formula; symmetry; case; theory; remark; substitution energy [eV]
Bi3Te2S; No. 164; vanadium incorporated on the Bi sublattice (next to 3 S), substituted fraction x = 1/18; DFT-r2SCAN; doubtful: it includes the strain energy of another functional's geometry; -0.65
Ga3AlPAs3; No. 25; Cd_Ga center (next to 3 As and 1 P), substituted fraction x = 1/12; r2SCAN+D3(BJ); doubtful; 1.34
stannite Cu2ZnGeTe4; -; Co_Zn center, substituted fraction x = 1/4; DFT-PBEsol; doubtful: two programs disagree under PBEsol; 1.16
C15 GdIr2; -; Hf_Gd center, substituted fraction x = 1/8; DFT-r2SCAN; -; 0.59
Hf2SSe3; No. 10; Br_S center, substituted fraction x = 1/4; r2SCAN+D3(BJ)-ATM; -; 0.45
Hf3Te2; I4/mmm; Bi substituting for Hf (13-fold site), 1 in 15; rev-vdW-DF2; doubtful: it includes the strain energy of another functional's geometry; 1.35
chalcopyrite ZnSnAs2; -; Be_Zn center, substituted fraction x = 1/8; PET-OMat-S (machine-learned potential); -; 0.13
Ti6PtAu; No. 200; Cu_Au center, substituted fraction x = 1/4; MACE-MPA-0 (machine-learned potential); -; 1.35
LaSc2Zn; No. 123; Lu_Sc center, substituted fraction x = 1/16; optPBE-vdW; doubtful: it includes the strain energy of another functional's geometry; 0.03
Ag2Ga2S3Te; No. 5; As_S center (site 1 of 2), substituted fraction x = 1/12; DFT-PBEsol; -; 1.51
NaGaSi; No. 164; Ca_Na center, substituted fraction x = 1/18; DFT-PBEsol; -; -1.07
Ti2Ni-type Hf2Pt; -; Ti_Hf center (14-fold site), substituted fraction x = 1/16; BLYP; doubtful: it includes the strain energy of another functional's geometry; 0.19
Nb5Al; No. 12; Cd_Al center, substituted fraction x = 1/4; DFT-HSE06; -; 1.36
chalcopyrite MgSiP2; -; Rh_Mg center, substituted fraction x = 1/16; DFT-PBEsol; -; 1.61
LiLa2AuO2Te2; P-4m2; F substituting for O (site 2 of 2), 1 in 8; SevenNet-l3i5 (machine-learned potential); -; -0.44
SrCuAl2; No. 166; Ca_Sr center, substituted fraction x = 1/8; DFT-HSE06; -; 0.03